{"compound": "SiO2/4H-SiC structure with polar interfaces", "system": "Si atom (bonded to 3 C at 1.87 to 1.90 Å and 1 S at 2.27 Å; bonded to the added S; 0.8 Å into the 4H-SiC from the interface at the Si face (0001) of 4H-SiC) at a Si dangling bond (backed by three C) with added SH (charge 0; 0.8 Å into the amorphous SiO2 from the interface at the Si face (0001) of 4H-SiC) in a stack", "method": "PBEsol ΔSCF on HSE06 geometries", "remark": "atoms' shifts narrowly missed their lab check; one small model of the interface; the frozen core made Si's shifts 12% too large in test molecules", "core-level Si 2p binding-energy shift (relative to the same atom without the defect) [eV]": 0.91, "initial-state part of the Si 2p shift (relative to the same atom without the defect) [eV]": 1.09, "final-state (screening) part of the Si 2p shift (relative to the same atom without the defect) [eV]": -0.18}